Computed values

r2SCAN meta-GGA run on Ni₇V (P6̄m2) finished: bulk elastic modulus = 235 GPa
DFT (PBEsol) run on Sc₂LiNaS₄ (P3m1), at 16 GPa finished: volume per atom = 16 Å³ per atom